First-principles data

formula, space group, case, functional, frequency of the lowest Γ-point optical mode (negative values denote imaginary frequencies) [cm⁻¹]
Ge3Sn2C3, Fmm2, -, PBEsol, 105.1
LiI, P3̄m1, -0.5% [11̄00] uniaxial strain, r²SCAN+D3(BJ), 47.35
MgTe, R3̄m, +2% [112̄0] uniaxial strain, vdW-DF, 57.50
RbMg₄P₂As, P4/mmm, +1.2% [100] uniaxial strain, r²SCAN, 31.46